Simulation summary

At the rev-vdW-DF2 level, the band of the bend of CH bonded to two C and Ru (the 2nd highest in wavenumber of 6 such; one mode per cell) at the reacting site after the step O-H* + RuCpEt(CO)2 → O-Ru(C5H5)(CO)2* + C2H6 on α-cristobalite SiO2(101) with 4.9 single silanols per nm² (1.6 nm² cell) (remark: such values missed their lab check in r2SCAN+rVV10; the product may have lower forms) shows a harmonic vibrational frequency of 1241 cm-1.
At the r2SCAN ΔSCF on r2SCAN+rVV10 geometries level, an F atom (in C4F5; bonded to C; one of 4 alike) of reacted hexafluorobutadiene (split into C4F5 (on Hf and O) and F (on Hf)) on monoclinic HfO₂(001) after fluorination, with 7.6 F atoms/nm² in bridge sites (surface coverage 0.95 nm⁻²) (remark: its lab check passed, but had no case like this; one of several forms of this termination; the surface is metastable, as it has a lower form; other products may be lower) shows a binding energy E_b of the fluorine 1s level with respect to the vacuum level of the surface without adsorbates (calibrated to one measured line) of 693.94 eV.